Calculated properties

| Compound | Symmetry | Case | Method | Remark | Result |
|---|---|---|---|---|---|
| Ga3AlP4 | P-43m | H on P's site, an ordered alloy | HSE | - | distance from the H atom to its nearest neighbour, Ga (charge -2) 1.59 Å; displacement of the H atom from the lattice site (charge -2) 1.05 Å |
| a (111) superlattice of perovskite BaTiO3 and BaSnO3 | - | 3 and 1 cation planes in turn, stress-free, space group C2, pseudocubic axes a ≤ b ≤ c | GGA-PBEsol | the same calculation in PBEsol on the r2SCAN+rVV10 structure missed its lab check | optical permittivity along a 5.88; optical permittivity along b 5.77; optical permittivity along c 5.77 |
| amorphous Ga-Zn oxide (Ga:Zn = 5:1) | - | O atom (bonded to 2 Ga and 1 Zn; 3.67 Å from the defect) at an O vacancy (charge +2; the missing O was bonded to 4 Ga; nearest metals Ga at 2.0 Å, Ga at 2.1 Å, Ga at 2.3 Å, Ga at 2.4 Å and Ga at 3.6 Å) | LAK on r2SCAN geometries | such values missed their lab check; a learned potential made the glass | quadrupole coupling C_Q of ¹⁷O 5.28 MHz |
| the reaction CH2* → CH* + H* on Sc/Si-terminated ScSi(010) (axes c < a < b) | - | - | RPBE//rev-vdW-DF2 | - | activation barrier from the adsorbed reactant 1.00 eV |
| InGaZnO4 in non-crystalline form | - | reaction In-O + H2 → In-H + H-O of one molecule with one In-O bond, mean value for 3 representative bonds | r2SCAN+rVV10 | barely checked against measurements; a learned potential made the glass; probably about 0.2 eV too low, to judge by coupled cluster on molecules; the search is unsure in glasses with a metal; reducing the cations instead may be far more favourable | transition-state energy (relative to the free gas and the empty glass) 1.62 eV |
| c-[C(O)CH2CH2CHCHCH2CH2CH]* + O* → c-[C(O)CH2CH2CCHCH2CH2CH]* + OH* on Pt(111) | - | - | r2SCAN+rVV10//rev-vdW-DF2 | the same calculation in rev-vdW-DF2 missed its lab check | activation barrier from the separately adsorbed reactants 1.26 eV |
| gaseous Ru(dmpd)2 | - | name: bis(2,4-dimethylpentadienyl)ruthenium | G0W0@ωB97X-D3(BJ)//ωB97X-D3(BJ) | not checked against measurements | binding energy of occupied level 1 (counted from the highest, with levels of like energy grouped) 7.4 eV; binding energy of occupied level 2 (counted from the highest, with levels of like energy grouped) 7.6 eV; binding energy of occupied level 3 (counted from the highest, with levels of like energy grouped) 7.6 eV; binding energy of occupied level 4 (counted from the highest, with levels of like energy grouped) 8.2 eV; binding energy of occupied level 5 (counted from the highest, with levels of like energy grouped) 8.2 eV; binding energy of occupied level 6 (counted from the highest, with levels of like energy grouped) 9.3 eV |
| Si–O bond cleavage in Si(OH)3-OAs(OH)2 (a cluster model of As-doped oxide) by H2F3⁻ in aqueous solution | - | extra explicit waters: 3, etchant: 1 M, mechanism: associative | ωB97M-V/C-PCM//B3LYP-D4 | this method missed its lab check; in ωB97M-V/SMD it lies below a neighboring minimum, so is no barrier from that side | Gibbs energy of the third transition state relative to the separated reactants (Si-O breaks and H transfer, 25 °C) 16.0 kJ/mol |
| anatase TiO2(101), bare | - | band of the Mo-O stretch of O bonded to Mo (one mode per cell) at the reacting site before the step MoO2Cl* → MoO2* + Cl* (earlier: MoO2Cl2 dissociates at its bond to Cl), 1.2 nm² surface cell | r2SCAN+rVV10 | not checked against measurements | infrared intensity (per cell, field normal to the surface) 53 km/mol |
| amorphous Ga-Zn oxide (Ga:Zn = 2:1) | - | Ga atom (neighbours O at 1.80, 1.88 and 1.99 Å; H at 1.79 Å; nearest metal Zn at 2.70 Å; 1.7 Å from the defect) at an O vacancy holding one H (charge 0; as H on metal; the missing O was bonded to 3 Ga; nearest metals Ga at 1.7 Å, Ga at 2.0 Å, Ga at 2.0 Å, Zn at 3.5 Å and Ga at 3.5 Å) | HSE06 on r2SCAN geometries | not checked against measurements; a learned potential made the glass; this method's Ga and In couplings were 30 to 70% too small in two measured radicals; the isotropic part lacks core polarization; this form is never the stable one in HSE06 | isotropic ⁶⁹Ga hyperfine coupling 585 MHz; principal ⁶⁹Ga hyperfine value (smallest in size) 554 MHz; principal ⁶⁹Ga hyperfine value (middle in size) 558 MHz; principal ⁶⁹Ga hyperfine value (largest in size) 642 MHz |
| HfO2:In (Pca2₁, 6.25% cation-site substitution, 1.56% of O sites vacant for charge balance) | - | (001) thin film, in-plane biaxial strain -2%, one Hf30In2O63 quasirandom supercell, homogeneous ferroelectric switching with the path passing through the tetragonal polymorph | r²SCAN | the same calculation in r2SCAN+rVV10 missed its lab check; real films switch at far lower fields | intrinsic coercive field from the path's steepest slope (forward) 15.6 MV/cm; intrinsic coercive field from the path's steepest slope (backward) 17.4 MV/cm |
| amorphous phase of In-Ga-Zn-O with 1:1:2 cation stoichiometry | - | O atom (of a hydroxyl; neighbours In at 2.18 Å (which has 6 O), In at 2.19 Å (6 O); H at 0.967 Å; 0.97 Å from the defect) at an O vacancy holding two H (charge +2; as one H on metal and a hydroxyl; the missing O was bonded to 1 Ga and 2 Zn; nearest metals Ga at 1.9 Å, Zn at 2.0 Å, Zn at 2.5 Å, Ga at 3.3 Å and Zn at 3.4 Å) | r2SCAN ΔSCF | a learned potential made the glass; without the cell's charged background, about 0.2 eV higher per unit of positive charge | core-level O 1s binding-energy shift (relative to its element's mean in the defect-free film) 1.12 eV |
| α-AlF3(01-12) at its sixfold site | - | ligand transfer F* + SiCl(CH3)3 → Cl* + SiF(CH3)3, which hands Cl to a top Al atom (originally bonded to 6 F), 1.92 nm² cell | r2SCAN+rVV10 | the product has a lower form | length of the new Cl-Al bond in the product 2.39 Å |
| gas-phase oxidative addition NbCp(CO)3 + CH4 → NbH(CH3)Cp(CO)3 | - | - | ωB97X-D3(BJ) | - | C-H distance (broken bond, in the product) 2.59 Å; C-H Mayer bond order (broken bond, in the product) 0.00; Nb-C distance (new bond in the product) 2.33 Å; Nb-C Mayer bond order (new bond in the product) 0.98; Nb-H distance (new bond in the product) 1.79 Å; Nb-H Mayer bond order (new bond in the product) 0.75 |
| fully strained Si0.5Ge0.5 epilayer on (001)-oriented silicon | - | Ge atom (bonded to 4 Si at 2.39 to 2.40 Å; 3.9 Å from the defect's centre; 0.7 Å into the Si0.5Ge0.5 from the interface) at a Si vacancy (charge 0; 3.5 Å into the Si0.5Ge0.5 from the interface) in a stack | PBEsol ΔSCF on HSE06 geometries | atoms' shifts narrowly missed their lab check; one small model of the interface | core-level Ge 2p binding-energy shift (relative to the mean line inside the Si0.5Ge0.5 without the defect) -0.12 eV; initial-state part of the Ge 2p shift (relative to the mean line inside the Si0.5Ge0.5 without the defect) -0.09 eV; final-state (screening) part of the Ge 2p shift (relative to the mean line inside the Si0.5Ge0.5 without the defect) -0.03 eV |
| amorphous In-Ga-Zn oxide (In:Ga:Zn = 10:1:1) | - | O atom (bonded to 3 In and 1 Zn; to 4 In without the defect; 3.05 Å from the defect) at an O vacancy holding one H (charge -1; as H on metal; the missing O was bonded to 4 In; nearest metals In at 2.0 Å, In at 2.4 Å, Zn at 2.6 Å, In at 2.8 Å and In at 2.8 Å) | r²SCAN | not checked against measurements; a learned potential made the glass; it may ionize in a larger cell; metals trap two of the electrons, and in HSE06 such forms are almost never as stable as charge +1; includes a lasting rearrangement of the glass; without the cell's charged background, about 0.2 eV higher per unit of positive charge; with the core hole its sign may differ | initial-state O 1s binding-energy shift (relative to its element's mean in the defect-free film) -0.30 eV; initial-state O 1s binding-energy shift (relative to the same atom without the defect) 0.18 eV |
| the reaction Mo(CH2CHCH2)Cp(CO)2* → MoCp(CO)2* + CH2CHCH2* on Mo(321) precovered with 6.6 CO per nm² | - | 1.67 nm² cell | rev-vdW-DF2 | the barrier may be far too high, as the path may not begin at the reactant's lowest pose; the saddle is mainly another motion than the bond's breaking | Mo-C distance in the transition state (breaking bond) 2.60 Å; magnitude of the transition state's imaginary frequency (rigid slab) 37 cm-1; net Bader charge on the adsorbate in the transition state -2.09 e; zero-point correction to the forward barrier 0.10 eV |
| zinc-blende Si0.5Ge0.5 | - | Co incorporated on the Si sublattice, an ordered alloy, charge -2, spin 3/2, about Td symmetry, nucleus: Co with 4 Ge at 2.36 Å, part of the defect and with the most spin | PBEsol on HSE06 geometries | not checked against measurements | quadrupole coupling eQVzz/h of ⁵⁹Co 0.00 MHz |
| amorphous phase of In-Ga-Zn-O with 2:1:3 cation stoichiometry | - | Zn atom (bonded to 4 O; 3.69 Å from the defect) at interstitial H (charge +1; as a hydroxyl; nearest metals In at 2.6 Å, Ga at 2.6 Å, In at 2.7 Å, In at 3.1 Å and In at 3.2 Å) | LAK on r2SCAN geometries | such values missed their lab check; a learned potential made the glass; includes a lasting rearrangement of the glass | quadrupole coupling C_Q of ⁶⁷Zn 28.1 MHz |
| 3C-silicon carbide | F-43m | Bi incorporated on the Si sublattice, net charge +1 e | HSE06 (partly with r2SCAN force constants) + T-matrix | not checked against measurements; the defect's scattering is probably a little low; a charged defect's resonance can depend on the cell's size; from a small supercell, whose images affect the defect strongly | lowest resonant phonon-scattering frequency (sharp or broad, from the scattering phase shifts) 3.6 THz |
| germanium | - | In substitutional neighboring a Sb substitutional, most stable configuration of each charge state | HSE | - | relaxation volume (charge 0) 22.1 Å³; slope of the formation energy with tensile biaxial strain in the (001) plane (charge 0) -130 meV/%; slope of the formation energy with tensile strain under uniaxial stress along [110] (charge 0, minimum over orientations) -67 meV/%; slope of the formation energy with tensile strain under uniaxial stress along [110] (charge 0, maximum over orientations) -60 meV/% |
| formation of the [Y(C6H4O7)(H2O)5]⁻ anion by H⁺ release from aqueous [Y(C6H5O7)(H2O)5] | - | ligand, in any protonation state: citrate | ωB97M-V/C-PCM//B3LYP-D4 with no outer waters and a literature proton hydration energy | the same calculation in ωB97M-V/SMD missed its lab check | pKa at 25 °C 12.6 |
| clean (110)-oriented GaAs surface | - | intact adsorbed Pt(MeCp)Me3, coverage 0.74 × 10¹⁴ cm⁻² | r2SCAN on r2SCAN+rVV10 geometries | partly dissociated, with a bond stretched by over 18% | shift of the vacuum level by the adsorbate (relative to the adsorbate-free surface) -0.58 eV |
| interstitial H in amorphous In-Y oxide (In:Y = 5:1) | - | mean over sites, Fermi level at the conduction band minimum, against ½H2 | HSE06 (relaxed in HSE06) | a learned potential made the glass; not checked against measurements; some of its traps are shallow in r2SCAN, and may ionise in a larger cell | formation energy (charge -1) 0.59 eV |